Al15Ge5La3O37 in No. 9 was studied in r²SCAN (remark: doubtful: the cell isn't fully relaxed), where its electron effective mass equals 0.50 m_0.
Within LDA, C14H14N4O6 in No. 2 is found to have an electron effective mass of 4.48 m_0.
Within r2SCAN+D3(BJ), C7H5NS5 in No. 2 is found to have an electron effective mass of 1.65 m_0.
Within TASK, Rb2NaAuH6 in I4/mmm is found to have an electron effective mass of 1.01 m_0.
CdCl6Ge in No. 148 was studied in r²SCAN, where its electron effective mass equals 0.52 m_0.
delafossite CuO2Sc in No. 166 (+4.5% biaxial (0001) strain at constant perpendicular cell length) was studied in TPSS, where its electron effective mass equals 0.81 m_0.
LN-type zinc metastannate (+1.5% biaxial (11-20) strain at constant perpendicular cell length) was studied in HSE, where its electron effective mass equals 0.22 m_0.
Within GGA-PBEsol, HgPbSe2 in No. 156 is found to have an electron effective mass of 0.12 m_0.
Within GGA-PBEsol, H6Rb2Si in No. 225 is found to have an electron effective mass of 0.43 m_0.
Within GAM, Be2CsI5 in No. 5 is found to have an electron effective mass of 0.32 m_0.
Within r²SCAN, Cd2MgS2Se4Zn3 in No. 8 is found to have an electron effective mass of 0.15 m_0.
C15H15N3O2 in P-1 (at 4 GPa) was studied in vdW-DF-C09, where its electron effective mass equals 1.81 m_0.
Within r²SCAN, BaGa2In2O7 in No. 155 is found to have an electron effective mass of 0.46 m_0.
Within GGA-PBEsol, BiInF6 in R-3 (remark: doubtful: it relaxed to a cell whose proportions differ from the given one's by over 8%) is found to have an electron effective mass of 0.69 m_0.
Within GGA-PBEsol, Sc3Ga2Al3P8 in Cmm2 (-1.6% biaxial strain in the (001) plane) is found to have an electron effective mass of 0.34 m_0.
BiLaRb2S4 in No. 10 was studied in MS2, where its electron effective mass equals 0.43 m_0.
Within r²SCAN, BaCu2O2 in No. 141 (remark: doubtful) is found to have an electron effective mass of 0.37 m_0.
Within HSE, NaAg3HfTe4 in P-43m (+0.8% uniaxial strain along [001]) is found to have an electron effective mass of 0.95 m_0.
cadmium cyanamide in No. 166 (-0.8% (0001) biaxial strain) was studied in vdW-DF3-opt1, where its electron effective mass equals 0.69 m_0.
Within HSE, GaInMgS4 in No. 160 is found to have an electron effective mass of 0.21 m_0.
Pt2S3Se3Sn in No. 8 was studied in r2SCAN-L, where its electron effective mass equals 0.31 m_0.
C16H30Si2 in P-1 (at 1.5 GPa) was studied in r2SCAN+D4 (remark: doubtful), where its electron effective mass equals 4.19 m_0.
CaCu2SiTe3S in Pc was studied in GGA-PBEsol (remark: doubtful), where its electron effective mass equals 0.88 m_0.
Within GGA-PBEsol, kyanite (Al2SiO5) in P-1 (-1.6% uniaxial strain along [100]) is found to have an electron effective mass of 0.41 m_0.